First-principles data

Sc4ZrRh5 (P4/mmm), (110) surface, 9.1 Å film by r²SCAN -> workfunction 4.05 eV
MoPt3 (Pmmm), (110) surface, 6.8 Å film by MS-B86bl -> workfunction 5.28 eV
Pt-Cu-Sn compound Pt4CuSn (No. 12), (010) facet, 9.4 Å film by r2SCAN+SOC -> workfunction 5.30 eV
zirconium nitride Zr4N, film with its surfaces parallel to the (110) planes, about 11 Å thick by HSEsol (remark: doubtful: this k-mesh is coarse for a metal) -> workfunction 3.05 eV
Au2GeSb (Pmmn), (001) surface, 14.8 Å film by r²SCAN -> workfunction 4.67 eV
NbRuGe (P-6m2), (11-20) surface, 6.4 Å film by r²SCAN -> workfunction 4.51 eV
V-W-Ru compound VWRu, film with its surfaces parallel to the (100) planes, about 8 Å thick by vdW-DF3-opt2 -> workfunction 4.27 eV
UBi2 (P4/nmm), (101) surface, 7.9 Å film by rVV10 (remark: not the ground state; doubtful) -> workfunction 4.64 eV
MgCu4P2, (001) film, about 9 Å thick (on the ordered crystal's own axes), with Ca for the outermost Mg by HISS -> workfunction 4.50 eV
Mg-Pt-In compound MgPtIn (No. 107), (100) facet, 5.2 Å film by HSE -> workfunction 4.08 eV
Sr-Ni-Cu-Ga compound SrNiCu2Ga4 (No. 166), (10-10) facet, 4.7 Å film by BEEF-vdW -> workfunction 3.88 eV
Zr4NS, film with its surfaces parallel to the (110) planes, about 8 Å thick ({100} on the underlying tetragonal axes), with Te for the outermost S by HISS+SOC -> workfunction 3.22 eV
Pd-Cu compound PdCu5 (No. 65), (100) facet, 3.7 Å film by optB88-vdW -> workfunction 4.94 eV
barium gold bismuth antimonide BaAu2BiSb (No. 129), (100) facet, 7.4 Å film by HSE -> workfunction 4.07 eV
Fe-Pd compound Fe5Pd7 (No. 12), (100) facet, 6.6 Å film by GGA-PBEsol -> workfunction 4.55 eV
sodium chromium oxide Na3CrO4 (No. 121), (100) facet, 12.5 Å film by GGA-PBEsol -> workfunction 2.98 eV